Computed values

Cs2LiBiF6 (space group Fm-3m) / hybrid DFT (HSE06) / theoretical minimum direct band gap: 6.87 eV
PdBe2 (space group P63/mmc) / DFT (r2SCAN) / bulk modulus B0: 173 GPa
ordered Cs0.75Li0.25Sn (space group P-1) / DFT (r2SCAN) / theoretical electronic band gap: 1.21 eV
K3WO3F3 (space group I4mm) / r²SCAN+rVV10 / formation energy from the elements: -2.72 eV atom⁻¹